Computed values

formula & space group & case & functional & remark & result \\
\hline
Ni$_{2}$Ge & P6$_{3}$/mmc & arsenic dopant on a germanium site, 1 in 12 & HSE06 & - & DOS near E$_{F}$ (about ±0.4 eV) 0.390 states/eV per atom \\
V4C3 & Cmmm & neutral H interstitial, 28-atom cell & PBEsol & - & DOS near E$_{F}$ (about ±0.4 eV) 0.556 states/eV per atom \\
CsCl-type CaPd & Pm$\bar{3}$m & neutral palladium vacancy, 32-atom cell & HSE06 & - & DOS near E$_{F}$ (about ±0.4 eV) 0.326 states/eV per atom \\
SnGe9 & Cm & - & GAM & - & DOS near E$_{F}$ (about ±0.4 eV) 0.029 states/eV per atom \\
SrPt$_{4}$B & P6/mmm & - & r²SCAN+SOC & - & DOS near E$_{F}$ (about ±0.4 eV) 0.496 states/eV per atom \\
Ba$_{2}$N$_{2}$Cl & C2/c & - & r2SCAN & - & DOS near E$_{F}$ (about ±0.4 eV) 0.404 states/eV per atom \\
Mg$_{5}$PdIn & P4/mmm & cadmium dopant on an indium site, 1 in 4 & r²SCAN+SOC & - & DOS near E$_{F}$ (about ±0.4 eV) 0.347 states/eV per atom \\
Sc2IrCrO8 & Cmmm & Cl substituting for O (next to 1 Cr and 2 Sc), 6.25% Cl & optPBE-vdW & - & DOS near E$_{F}$ (about ±0.4 eV) 0.443 states/eV per atom; degree of spin polarisation around E$_{F}$ 2.66 %; M$_{tot}$ per cell 4.989 μB; max. atomic spin moment m$_{s}$ 1.456 μB \\
Heusler VCo$_{2}$Ga & - & iridium dopant on a cobalt site, 25% Ir & LDA & - & DOS near E$_{F}$ (about ±0.4 eV) 1.015 states/eV per atom; degree of spin polarisation around E$_{F}$ 22.79 % \\
W$_{2}$Ir$_{5}$Pt & Amm2 & neutral tungsten vacancy (site 2 of 2), 32-atom cell & HSE06 & - & DOS near E$_{F}$ (about ±0.4 eV) 0.429 states/eV per atom \\
Ba4SrB3N6 & Im-3m & Ca substituting for Ba, 1 in 8 & WC & - & DOS near E$_{F}$ (about ±0.4 eV) 0.428 states/eV per atom \\
hexagonal WN & P$\bar{6}$m2 & - & r²SCAN+SOC & - & DOS near E$_{F}$ (about ±0.4 eV) 0.516 states/eV per atom \\
Fe$_{3}$Pt$_{2}$Ni$_{5}$ & P4/mmm & aluminum dopant on a nickel site (site 2 of 3), 20% Al & HISS & - & DOS near E$_{F}$ (about ±0.4 eV) 0.305 states/eV per atom; degree of spin polarisation around E$_{F}$ -31.16 %; M$_{tot}$ per cell 13.23 μB; max. atomic spin moment m$_{s}$ 3.443 μB \\
YCu$_{4}$Al$_{2}$ & I4/mmm & nickel dopant on a copper site, 1 in 16 & HSE06 & - & DOS near E$_{F}$ (about ±0.4 eV) 0.323 states/eV per atom \\
B11 TiAu & - & sodium dopant on a titanium site, 25% Na & PBEsol & - & DOS near E$_{F}$ (about ±0.4 eV) 1.064 states/eV per atom \\
Co6NiAgCu4 & Cm & - & BLYP & - & DOS near E$_{F}$ (about ±0.4 eV) 1.092 states/eV per atom; degree of spin polarisation around E$_{F}$ -71.19 %; max. atomic spin moment m$_{s}$ 1.669 μB \\
Sr$_{2}$PtCu$_{3}$As$_{4}$ & P$\bar{4}$m2 & lead dopant on an arsenic site (site 2 of 3), 25% Pb & rSCAN & - & DOS near E$_{F}$ (about ±0.4 eV) 0.333 states/eV per atom \\
Ti2Ir3Pt3 & Pmmm & neutral Ir-on-Pt antisite (next to 6 Ir, 2 Pt and 4 Ti), 32-atom cell & PBEsol & - & DOS near E$_{F}$ (about ±0.4 eV) 0.458 states/eV per atom \\
FeCo$_{6}$Al$_{5}$ & C2/m & - & HSE06 & - & DOS near E$_{F}$ (about ±0.4 eV) 0.359 states/eV per atom; degree of spin polarisation around E$_{F}$ -8.60 %; max. atomic spin moment m$_{s}$ 3.270 μB \\
ZrNi6Al & P4/mmm & Cu substituting for Ni (next to 4 Al and 8 Ni), 1 in 24 & HSE06 & - & DOS near E$_{F}$ (about ±0.4 eV) 0.337 states/eV per atom \\
CrFe2GaC & P4/mmm & neutral C vacancy, 30-atom cell & r2SCAN & - & DOS near E$_{F}$ (about ±0.4 eV) 0.668 states/eV per atom; degree of spin polarisation around E$_{F}$ -28.31 %; M$_{tot}$ per cell 40.57 μB; max. atomic spin moment m$_{s}$ 2.572 μB \\
Hf$_{3}$ZrO & Pm$\bar{3}$m & nitrogen dopant on an oxygen site, 12.5% N & r2SCAN & - & DOS near E$_{F}$ (about ±0.4 eV) 0.690 states/eV per atom \\
Y4PdS2 & Cmcm & neutral C interstitial, 28-atom cell & PBEsol & doubtful: it relaxed to a cell whose proportions differ from the given one's by over 8% & DOS near E$_{F}$ (about ±0.4 eV) 0.624 states/eV per atom \\
V$_{6}$WO$_{12}$ & R$\bar{3}$ & neutral oxygen vacancy (4-fold site), 38-atom cell & PBEsol & - & DOS near E$_{F}$ (about ±0.4 eV) 0.604 states/eV per atom; degree of spin polarisation around E$_{F}$ 78.53 %; M$_{tot}$ per cell 24 μB; max. atomic spin moment m$_{s}$ 1.571 μB \\
TaTiV3Cu & R3m & - & SG4 & - & DOS near E$_{F}$ (about ±0.4 eV) 1.194 states/eV per atom \\
LaYOs$_{4}$ & F$\bar{4}$3m & lutetium dopant on an yttrium site, 1 in 4 & TM & - & DOS near E$_{F}$ (about ±0.4 eV) 1.095 states/eV per atom \\
La$_{2}$Ni$_{3}$AlGe$_{4}$ & P$\bar{4}$m2 & - & LDA & - & DOS near E$_{F}$ (about ±0.4 eV) 0.423 states/eV per atom \\
Ru$_{2}$B$_{3}$ & P6$_{3}$/mmc & gold dopant on a ruthenium site, 1 in 16 & HSE06 & - & DOS near E$_{F}$ (about ±0.4 eV) 0.155 states/eV per atom \\
Ca$_{2}$Zn$_{3}$In & Cm & mercury dopant on an indium site, 1 in 4 & HSE06 & - & DOS near E$_{F}$ (about ±0.4 eV) 0.406 states/eV per atom \\
V$_{2}$W$_{3}$N$_{5}$ & P$\bar{6}$m2 & niobium dopant on a vanadium site, 1 in 8 & r²SCAN+D3(BJ) & doubtful: the cells may differ in a second way, such as a distortion that only some of them made, so their differences needn't come from the stated change & DOS near E$_{F}$ (about ±0.4 eV) 0.352 states/eV per atom \\
TaMo$_{3}$Se$_{2}$S$_{4}$Te$_{2}$ & Cm & - & HSE06+D3(BJ) & - & DOS near E$_{F}$ (about ±0.4 eV) 0.216 states/eV per atom \\
Y$_{3}$Ni$_{2}$Zn & P4/mmm & neutral interstitial hydrogen, 24-atom cell & LDA & - & DOS near E$_{F}$ (about ±0.4 eV) 0.693 states/eV per atom \\